DFT results

crystal  functional  remark  ΔE_diss(0 K) [eV]
gas-phase dissociation YHEt2 → YHEt + C2H5  r²SCAN-D4//ωB97X-D3(BJ)  not checked against measurements  2.64